Simulation summary

Calculations on Cs4N6BrCl in Cmmm with PBEsol (remark: doubtful) yield a hole effective mass mh* harmonically averaged over directions of 2.869 m_e.

Calculations on LiTlHgTe2 in C2/m with r²SCAN+SOC yield a hole effective mass mh* harmonically averaged over directions of 0.427 m_e.